First-principles data

Compound  Space group  Theory  Result
Na<sub>2</sub>ZrO<sub>3</sub>  C2/c  r²SCAN+rVV10  electron density-of-states effective mass 2.36 m_e; lightest principal electron mass 1.08 m_e; maximum directional electron effective mass 2.32 m_e; splitting between the lowest and next conduction bands at the conduction band minimum 0.30 eV; density of states effective mass of holes m<sub>dh</sub> 11.93 m_e; m<sub>h</sub>* along the lightest direction 3.42 m_e
LiIn<sub>2</sub>SbO<sub>6</sub>  Pmn2<sub>1</sub>  r²SCAN  electron density-of-states effective mass 0.30 m_e; lightest principal electron mass 0.27 m_e; maximum directional electron effective mass 0.36 m_e; splitting between the lowest and next conduction bands at the conduction band minimum 3.15 eV; density of states effective mass of holes m<sub>dh</sub> 4.18 m_e; m<sub>h</sub>* along the lightest direction 1.18 m_e
NbSeS<sub>2</sub>  P-1  r²SCAN+rVV10  electron density-of-states effective mass 1.18 m_e; lightest principal electron mass 0.37 m_e; maximum directional electron effective mass 3.17 m_e; splitting between the lowest and next conduction bands at the conduction band minimum 0.24 eV; density of states effective mass of holes m<sub>dh</sub> 2.44 m_e; m<sub>h</sub>* along the lightest direction 0.58 m_e
Sr<sub>3</sub>GeS<sub>4</sub>  R3m  r²SCAN  electron density-of-states effective mass 0.31 m_e; lightest principal electron mass 0.25 m_e; maximum directional electron effective mass 0.38 m_e; splitting between the lowest and next conduction bands at the conduction band minimum 0.73 eV; density of states effective mass of holes m<sub>dh</sub> 0.42 m_e; m<sub>h</sub>* along the lightest direction 0.34 m_e
PdSeIBr  P-1  r²SCAN+rVV10  electron density-of-states effective mass 1.107 m_e; lightest principal electron mass 0.422 m_e; maximum directional electron effective mass 1.802 m_e; splitting between the lowest and next conduction bands at the conduction band minimum 0.25 eV; density of states effective mass of holes m<sub>dh</sub> 1.784 m_e; m<sub>h</sub>* along the lightest direction 0.359 m_e
zinc-blende GeSi  F-43m  r²SCAN+rVV10  electron density-of-states effective mass 1.20 m_e; lightest principal electron mass 0.29 m_e; maximum directional electron effective mass 0.29 m_e; splitting between the lowest and next conduction bands at the conduction band minimum 0.73 eV; density of states effective mass of holes m<sub>dh</sub> 0.95 m_e; m<sub>h</sub>* along the lightest direction 0.25 m_e
CrOCl  Pmmn  r²SCAN+U+rVV10  electron density-of-states effective mass 2.20 m_e; closest approach in energy of the next band to the lowest conduction band in the vicinity of the CBM 0.16 eV; lightest principal electron mass 1.19 m_e; maximum directional electron effective mass 7.90 m_e; splitting between the lowest and next conduction bands at the conduction band minimum 0.41 eV; density of states effective mass of holes m<sub>dh</sub> 0.94 m_e
TlLuO2  R-3m  r²SCAN  electron density-of-states effective mass 1.75 m_e; lightest principal electron mass 0.39 m_e; maximum directional electron effective mass 2.58 m_e; splitting between the lowest and next conduction bands at the conduction band minimum 3.56 eV; density of states effective mass of holes m<sub>dh</sub> 1.12 m_e; m<sub>h</sub>* along the lightest direction 0.32 m_e